Computed values

crystal  symmetry  case  theory  remark  result
(110) orthorhombic Ni2Nb surface  Cmcm  7.7 Å film  optB86b-vdW  -  WF 3.91 eV
tetragonal AlY2CaO  P4/mmm  neutral oxygen vacancy, 30-atom cell, from the pure elements  optPBE-vdW  doubtful: it includes the strain energy of another functional's geometry  E_f 7.26 eV
(11-20) hexagonal Cu3Ni surface  P-6m2  3.7 Å film  r2SCAN  doubtful  WF 4.50 eV
(100) tetragonal NbSrNO2 surface  I4cm  8.3 Å film  SevenNet-0 (machine-learned potential)  -  specific surface energy 0.91 J m-2
(100) tetragonal GaTaSc surface  P4/nmm  9.7 Å film  rev-vdW-DF2  -  WF 3.84 eV
(100) tetragonal CuAg2Mg surface  I-4m2  5.9 Å film  HSE06  -  DOS near EF (about ±0.2 eV) 0.322 states/eV per atom
CeRh2Si2  I4/mmm  Ag substituting for Rh, 1 in 10  PBEsol  -  substitution energy 2.13 eV
tetragonal Al2HfSc9  P4/mmm  neutral scandium vacancy (site 1 of 4), 24-atom cell, from the pure elements  vdW-DF-C09  doubtful: it includes the strain energy of another functional's geometry  E_f 2.84 eV
monoclinic Sb6S4Se2Te3  Cm  free-standing 2D crystal, 1 layer  r2SCAN+D3(BJ)  -  calculated bandgap energy 0.82 eV
monoclinic AlIn3P3As  Cm  neutral arsenic vacancy (site 2 of 2), 32-atom cell  r2SCAN  -  average outward displacement of the defect's nearest neighbors -0.087 Å; maximum displacement of a host atom from its unrelaxed position 0.649 Å
triclinic Ni3W4  P1  niobium at the tungsten position (site 2 of 4), 1 in 16  PBEsol  -  lattice constant a 2.647 Å; lattice parameter b 5.981 Å; c 6.632 Å; doped-site bond distance d_avg, averaged over the 12 nearest neighbours 2.708 Å; volume change per atom 0.415 %
tetragonal Pb4SSe2Te  P4/mmm  -  SevenNet-0 (machine-learned potential)  -  atomic volume 30.8 Å^3/atom
hexagonal In3Ru2Sc3  P-62m  gallium at the indium position, 1 in 9  vdW-DF-cx  doubtful: it includes the strain energy of another functional's geometry  substitution energy -0.17 eV
trigonal Pd2MnO6  P-31m  free-standing 2D crystal, 2 layers  HSE12  -  net magnetic moment μ 0.33 μB per atom
AgBa2  -  (100)-oriented slab, about 12 Å thick, with Zn for the outermost Ag  r2SCAN  -  WF 2.67 eV
(110) tetragonal Rh4IrNb5 surface  P4/mmm  6.0 Å film  r2SCAN  -  DOS near EF (about ±0.2 eV) 0.977 states/eV per atom